Within PBEsol, Cu at the fcc Ir Σ7 (321)[-111] symmetric tilt GB (1 solute atom per 0.83 nm²) (remark: the same calculation in r2SCAN missed its lab check) is found to have an impurity segregation energy from substitutional solution in bulk iridium, energetically most favourable site (negative if bound) of -0.15 eV.